Computed values

VNbO4 (P-6m2, no. 187) | TPSS (remark: doubtful: it includes the strain energy of another functional's geometry) | ΔH_f -2.12 eV atom⁻¹
ordered GeSe0.5Te0.5, nanosheet, biaxially strained in plane by +3% | HSE06@PBE | IP 4.77 eV
Fe2SbTe (P-6m2, no. 187), [0001] axis strained uniaxially by -1.6% | hybrid DFT (HSE06) | net magnetization 1.13 μ_B/atom
BAlNSb (Pmm2) | DFT (LDA) | electronic DOS in a window of about ±0.2 eV centered on the Fermi energy 0.246 states/eV per atom | average v_F 7.173 10⁵ m/s